Simulation summary

Formula & Symmetry & Functional & Lowest zone-center optical phonon frequency (negative if imaginary) [cm-1] \\
\hline
SnWS$_{2}$Se$_{2}$ & P$\bar{6}$m2 & rVV10 & 10.05 \\